Calculated properties

LAK with a full core hole on r²SCAN geometries predicts that an O atom (neighbours Zn at 1.86 Å (which has 3 O), Ga at 1.93 Å (4 O), Ga at 1.98 Å (5 O); 3.73 Å from the defect) at an O vacancy (charge +2; the missing O was bonded to 2 In and 1 Zn; nearest metals In at 2.5 Å, Zn at 2.6 Å, In at 2.7 Å, Ga at 3.3 Å and Ga at 3.6 Å) in underdense amorphous InGaZnO4 of density 4.75 g/cm³ (broadening of 1 eV, energy axis shifted so the ZnO peak matches experiment) (remark: such values missed their lab check; a learned potential made the glass; the structure isn't a minimum in HSE06; includes a lasting rearrangement of the glass) has a photon energy at which the O K-edge absorption cross section first reaches 0.25 Mb of 531.60 eV, an intensity-weighted mean energy of the O K-edge absorption (528–548 eV) of 538.47 eV, an O K-edge XANES peak energy (peak 1 of 2) of 534.5 eV and an O K-edge absorption peak energy (2nd of 2 peaks) of 541.0 eV.
r²SCAN with half a core hole predicts that an O atom (neighbours Ga at 1.82 Å (which has 4 O), Ga at 1.86 Å (4 O), In at 2.23 Å (6 O)) in a-In-Ga-O (cation ratio In:Ga = 1:5) (no defects, quench #3, broadening = 1 eV, energy calibrated to expt. ZnO peak) (remark: such values missed their lab check; a learned potential made the glass) has a photon energy at which the O K-edge absorption cross section first reaches 0.25 Mb of 532.75 eV, an intensity-weighted mean energy of the O K-edge absorption (528–548 eV) of 538.97 eV, an O K-edge XANES peak energy (peak 1 of 4) of 534.8 eV, an O K-edge absorption peak energy (2nd of 4 peaks) of 537.7 eV, an energy of the 3rd of 4 absorption maxima at the oxygen K edge of 540.8 eV and an O K-edge NEXAFS peak position (4th of 4) of 546.1 eV.